DFT results

Formula & Space group & System & Functional & Remark & Result \\
\hline
Co$_6$TiTa & Pmm2 & - & DFT-r2SCAN & doubtful & density of electronic states g(E) within roughly 0.2 eV on either side of the Fermi level 0.768 states/eV per atom; spin polarization around the Fermi energy -46.49 %; highest spin moment of any atom 1.613 μB \\
CoIrMo$_2$ & P4/mmm & - & BLYP & - & density of electronic states g(E) within roughly 0.2 eV on either side of the Fermi level 0.599 states/eV per atom; Fermi velocity averaged over the Fermi surface 5.678 10⁵ m/s \\
In$_3$CuAg$_4$ & P2/m & - & DFT-r2SCAN & - & density of electronic states g(E) within roughly 0.2 eV on either side of the Fermi level 0.247 states/eV per atom \\
Al$_5$Pt$_2$Nb & I4/mmm & - & SCAN+rVV10 & - & density of electronic states g(E) within roughly 0.2 eV on either side of the Fermi level 0.384 states/eV per atom \\
Ga$_3$ZnLa & I-4m2 & +5.4% shear strain between [100] and [001] & DFT-r2SCAN & - & density of electronic states g(E) within roughly 0.2 eV on either side of the Fermi level 0.222 states/eV per atom; strain energy 6.117 meV atom⁻¹; σ$_{shear}$ 2.429 GPa \\
Ir7Al & I4/mmm & - & DFT (LDA) & - & density of electronic states g(E) within roughly 0.2 eV on either side of the Fermi level 0.774 states/eV per atom \\
CoWAs2 & P63/mmc & - & DFT-PBEsol & - & density of electronic states g(E) within roughly 0.2 eV on either side of the Fermi level 0.511 states/eV per atom; G$_{VRH}$ 105.9 GPa; Young's modulus (Voigt–Reuss–Hill average) 270.4 GPa; second-order elastic constant C$_{11}$ 293.2 GPa; second-order elastic constant C$_{12}$ 135.0 GPa; second-order elastic constant C$_{13}$ 153.8 GPa \\
Zr$_4$MgN$_5$ & I4/m & - & MS0 & - & density of electronic states g(E) within roughly 0.2 eV on either side of the Fermi level 0.214 states/eV per atom \\
Pt$_2$RhRu$_3$ & P3m1 & - & rMS-RPBEl & - & density of electronic states g(E) within roughly 0.2 eV on either side of the Fermi level 1.068 states/eV per atom \\
MoS2 & R-3m & - & optPBE-vdW & - & density of electronic states g(E) within roughly 0.2 eV on either side of the Fermi level 0.474 states/eV per atom; Fermi velocity averaged over the Fermi surface 3.651 10⁵ m/s \\
Co$_2$NiTi & P4/mmm & - & DFT (LDA) & - & density of electronic states g(E) within roughly 0.2 eV on either side of the Fermi level 0.974 states/eV per atom; Fermi velocity averaged over the Fermi surface 2.345 10⁵ m/s; spin polarization around the Fermi energy -51.47 %; highest spin moment of any atom 0.856 μB \\
AlNiAuMn & Pmmm & on the lattice of MnRhNiAl & HISS & doubtful: it relaxed to a cell whose proportions differ from the given one's by over 8% & density of electronic states g(E) within roughly 0.2 eV on either side of the Fermi level 0.213 states/eV per atom; spin polarization around the Fermi energy 0.86 %; highest spin moment of any atom 4.247 μB \\
Ir$_2$Ti & Cmmm & - & DFT (LDA) & - & density of electronic states g(E) within roughly 0.2 eV on either side of the Fermi level 0.614 states/eV per atom \\
CuSbAs2 & I-42d & +3% biaxial strain in the (001) plane & DFT-r2SCAN & - & density of electronic states g(E) within roughly 0.2 eV on either side of the Fermi level 0.115 states/eV per atom; strain energy 11.69 meV atom⁻¹; avg. in-plane stress (+ = tension) 2.534 GPa \\
B1 cadmium oxide & - & +2% biaxial strain in the (001) plane & DFT-PBEsol & - & density of electronic states g(E) within roughly 0.2 eV on either side of the Fermi level 0.176 states/eV per atom; Fermi velocity averaged over the Fermi surface 2.347 10⁵ m/s; strain energy 6.018 meV atom⁻¹; avg. in-plane stress (+ = tension) 3.552 GPa \\
TiHfP & P-62m & +1% uniaxial strain along [11-20] & DFT-HSE06 & - & density of electronic states g(E) within roughly 0.2 eV on either side of the Fermi level 0.466 states/eV per atom \\
NbHf$_5$C$_3$ & P31m & - & SCAN+rVV10 & - & density of electronic states g(E) within roughly 0.2 eV on either side of the Fermi level 0.749 states/eV per atom \\
L12 SnPt$_3$ & Pm-3m & +1% uniaxial strain along [111] & DFT-PBEsol & - & density of electronic states g(E) within roughly 0.2 eV on either side of the Fermi level 0.308 states/eV per atom; Fermi velocity averaged over the Fermi surface 3.052 10⁵ m/s; strain energy 0.984 meV atom⁻¹; σ (uniaxial, tension positive) 2.020 GPa \\
dicalcium cuprate (Ca$_2$CuO$_3$) & Immm & at 10 GPa & DFT-PBEsol & - & density of electronic states g(E) within roughly 0.2 eV on either side of the Fermi level 0.112 states/eV per atom \\
In3S4 & Cmmm & -1% uniaxial strain along [010] & DFT-HSE06 & - & density of electronic states g(E) within roughly 0.2 eV on either side of the Fermi level 0.116 states/eV per atom \\
hexagonal Sb$_2$Te & - & -1.5% uniaxial strain along [11-20] & r2SCAN+D3(BJ) & - & density of electronic states g(E) within roughly 0.2 eV on either side of the Fermi level 0.074 states/eV per atom; strain energy 1.158 meV atom⁻¹; σ (uniaxial, tension positive) -0.749 GPa \\
Ru$_2$CuAg$_3$ & Amm2 & +1.5% biaxial strain in the (001) plane & mBEEF & - & density of electronic states g(E) within roughly 0.2 eV on either side of the Fermi level 0.632 states/eV per atom; spin polarization around the Fermi energy -42.18 %; highest spin moment of any atom 1.867 μB \\
Ni$_2$PdCuMn$_2$ & P4/mmm & at 4 GPa & DFT-PBEsol & - & density of electronic states g(E) within roughly 0.2 eV on either side of the Fermi level 0.499 states/eV per atom; spin polarization around the Fermi energy -6.92 %; highest spin moment of any atom 3.476 μB \\
Al$_3$Pt$_2$ & P-3m1 & - & DFT (LDA) & - & density of electronic states g(E) within roughly 0.2 eV on either side of the Fermi level 0.170 states/eV per atom \\
Ni$_4$Ta$_3$ & I4/mmm & +1% uniaxial strain along [100] & DFT-PBEsol & - & density of electronic states g(E) within roughly 0.2 eV on either side of the Fermi level 0.515 states/eV per atom; strain energy 0.640 meV atom⁻¹; σ (uniaxial, tension positive) 1.497 GPa \\
LaAu4Cd3 & P4/mmm & on the lattice of LaAu4Al3 & DFT-HSE06 & - & density of electronic states g(E) within roughly 0.2 eV on either side of the Fermi level 0.453 states/eV per atom \\
Re$_4$Ta$_3$Si & Pmmm & on the lattice of V3Re4Si & DFT-HSE06 & - & density of electronic states g(E) within roughly 0.2 eV on either side of the Fermi level 0.306 states/eV per atom \\
CaSi2 & I41/amd & - & v2-sregTM & - & density of electronic states g(E) within roughly 0.2 eV on either side of the Fermi level 0.254 states/eV per atom \\
tungsten triselenide (WSe$_3$) & Pm-3m & - & rev-vdW-DF2 & - & density of electronic states g(E) within roughly 0.2 eV on either side of the Fermi level 0.713 states/eV per atom; Fermi velocity averaged over the Fermi surface 5.743 10⁵ m/s; E − E(P4/mbm) 193.7 meV atom⁻¹ \\
PbNb$_8$ & I4/mmm & - & DFT-HSE06 & - & density of electronic states g(E) within roughly 0.2 eV on either side of the Fermi level 0.855 states/eV per atom \\
MoWY$_2$Si$_2$C & Cm & - & SCAN & - & density of electronic states g(E) within roughly 0.2 eV on either side of the Fermi level 0.240 states/eV per atom \\
BiHgNaCs & R3m & - & optB86b-vdW & - & density of electronic states g(E) within roughly 0.2 eV on either side of the Fermi level 0.995 states/eV per atom; Fermi velocity averaged over the Fermi surface 2.107 10⁵ m/s \\